Computed values

| compound | symmetry | case | method | remark | result |
|---|---|---|---|---|---|
| ZnO2 | Pa-3 | Re substituting for Zn, 1 in 8 | WC | - | total magnetization of the cell 7 Bohr magnetons; maximum site-projected spin moment 0.714 Bohr magnetons |
| Mo<sub>3</sub>SSe<sub>7</sub>W | #156 | bismuth-for-molybdenum substitution (Bi<sub>Mo</sub>) (site 1 of 3), 1 out of 12 | PBEsol0 | doubtful: the moment doesn't fit the electron count, so bands are partly filled on this k-mesh | total magnetization of the cell 1.5 Bohr magnetons; maximum site-projected spin moment 0.317 Bohr magnetons |
| Ir<sub>6</sub>MnNb<sub>4</sub>Ru | #12 | - | PET-OMat-S (machine-learned potential) | - | shear sound speed (polycrystalline) 2.845 km s⁻¹; Debye temperature from elastic wave velocities 380.7 K |
| CuH<sub>2</sub>Rb | #227 | - | MN12-L | - | hole effective mass m<sub>h</sub>* harmonically averaged over directions 0.813 mₑ |
| Cd<sub>2</sub>Hg<sub>2</sub>Se<sub>5</sub>Zn | #119 | - | SG4 | - | formation energy from the elements -0.40 eV/atom |
| FeLaP<sub>2</sub>Ru | #119 | lutetium-for-lanthanum substitution (Lu<sub>La</sub>), 1 out of 5 | r2SCAN+SOC | - | density of states within about 0.4 eV of the Fermi energy 0.510 states/eV per atom |
| BaCrF<sub>8</sub>Sn<sub>2</sub> | #2 | - | HSE06 | - | calculated largest energy gap near the Fermi level 3.051 eV; calculated energy separation between the highest filled and lowest empty states 3.051 eV; maximum site-projected spin moment 3.189 Bohr magnetons |
| Au<sub>4</sub>In<sub>3</sub>MgSr<sub>2</sub> | #21 | - | r2SCAN | - | unit-cell edge length a 6.612 Å; unit cell dimension b 6.649 Å; cell parameter along the c axis 11.29 Å |
| Ni<sub>5</sub>PPt<sub>6</sub> | #71 | (001) surface, 17.2 Å thick film | r2SCAN | - | work function φ 5.22 eV |
| AgAl<sub>6</sub>Cu | #225 | neutral copper on the aluminum site (Cu<sub>Al</sub>), 32-site supercell, all Δμ = 0 relative to the elemental phases | MACE-MPA-0 (machine-learned potential) | - | energy of formation -0.29 eV |
| PtSi<sub>2</sub>V<sub>2</sub> | #127 | hafnium-for-vanadium substitution (Hf<sub>V</sub>), 1 out of 12 | r2SCAN | - | density of states within about 0.4 eV of the Fermi energy 0.665 states/eV per atom |
| AlPd<sub>2</sub>SbZr<sub>2</sub> | #122 | - | PBEsol | - | lowest ω<sub>opt</sub>(Γ) (< 0 if imaginary) 108.6 1/cm |
| NbPd<sub>2</sub> | #69 | - | r2SCAN+SOC | - | density of states within about 0.4 eV of the Fermi energy 0.603 states/eV per atom |
| ISbZn | #15 | indium-for-zinc substitution (In<sub>Zn</sub>), 1 out of 10 | LDA | doubtful: it includes the strain energy of another functional's geometry | energy of substitution 0.83 eV |
| IrNb<sub>3</sub>Pt<sub>2</sub> | #123 | (101) surface, 5.5 Å thick film | r2SCAN | - | γ<sub>surf</sub> 2.61 J/m^2 |
| AlCo<sub>2</sub>Si | #123 | (110) surface, 3.8 Å thick film | r2SCAN | doubtful | net magnetization 0.55 μB/atom |
| C<sub>5</sub>Ta<sub>4</sub>W | #12 | (100) surface, 18.0 Å thick film | HSE06 | - | calculated band gap 0.00 eV |
| Sc2IrO6 | P42/mnm | neutral F interstitial, 36-atom cell, from the pure elements | LDA | doubtful: it includes the strain energy of another functional's geometry | energy of formation -1.68 eV |
| calcium hexafluorotitanate (CaTiF<sub>6</sub>) | #225 | (110) surface, 11.6 Å thick film | HSE06 | - | valence band maximum below the vacuum level 10.33 eV |
| ordered CdS<sub>0.5</sub>Te<sub>0.5</sub> | #31 | neutral vacant cadmium site (Va<sub>Cd</sub>) (next to 3 S and 1 Te), 32-site supercell, all Δμ = 0 relative to the elemental phases | PET-MAD-S 1.6+D3(BJ) (machine-learned potential) | - | energy of formation 3.05 eV |
| TaSn3S8 | C2/m | sheet, 2 layers | rVV10 | - | density of states within about 0.2 eV of the Fermi energy 0.170 states/eV per atom |
| NbO<sub>5</sub>V | #62 | phosphorus-for-oxygen substitution (P<sub>O</sub>) (site 4 of 4), 1 out of 20 | HSE06 | - | calculated largest energy gap near the Fermi level 1.344 eV; calculated energy separation between the highest filled and lowest empty states 1.344 eV; total magnetization of the cell 1 Bohr magnetons; maximum site-projected spin moment 0.440 Bohr magnetons |
| C<sub>2</sub>N<sub>2</sub>Nb<sub>3</sub>Ti | #139 | - | optB88-vdW | doubtful: it includes the strain energy of another functional's geometry | formation energy from the elements -1.21 eV/atom |
| Ag2SiSeTe2 | Cmc21 | - | PET-OMAD-S (machine-learned potential) | - | V/N 27.5 A^3/atom |
| Cs<sub>2</sub>S<sub>2</sub>Se | #36 | chlorine-for-sulfur substitution (Cl<sub>S</sub>), 1 out of 12 | r2SCAN | - | total magnetization of the cell 1 Bohr magnetons; maximum site-projected spin moment 0.253 Bohr magnetons |
| LaAuS2 | Pmma | (001) surface, 5.8 Å film | PET-MAD-S 1.6 (machine-learned potential) | - | γ<sub>surf</sub> 0.31 J/m^2 |
| NbV2Ga2 | - | (001) film, about 10 Å thick ({110} on the underlying tetragonal axes), with W for the outermost V | r2SCAN | - | work function φ 4.55 eV |
| CoIr | #141 | (001) surface, 3.7 Å thick film | PBEsol+SOC | doubtful | net magnetization 0.72 μB/atom |
| NbRhRuSc | #216 | neutral niobium on the rhodium site (Nb<sub>Rh</sub>), cell size N<sub>atoms</sub> = 32 | HISS | - | density of states within about 0.4 eV of the Fermi energy 0.520 states/eV per atom |
| IrPt<sub>12</sub>Rh<sub>2</sub> | #87 | - | r2SCAN | - | density of states within about 0.4 eV of the Fermi energy 1.485 states/eV per atom; ΔE<sub>mix</sub> vs. I4/m RhPt<sub>4</sub> and I4/m IrPt<sub>4</sub> -1.353 meV per atom |
| C<sub>3</sub>GeSi<sub>12</sub> | #1 | neutral vacant silicon site (Va<sub>Si</sub>) (site 9 of 12), cell size N<sub>atoms</sub> = 32 | HSE06 | - | density of states within about 0.4 eV of the Fermi energy 0.126 states/eV per atom |
| Br<sub>3</sub>PbTl | #63 | (100) surface, 8.7 Å thick film | PBEsol | - | γ<sub>surf</sub> 0.20 J/m^2 |